cubic Ni3AuO in No. 221, neutral gold vacancy defect, 35-atom cell
functional: DFT-PBEsol
mean density of states in a window of roughly ±0.4 eV centred on EF: 1.412 states/eV per atom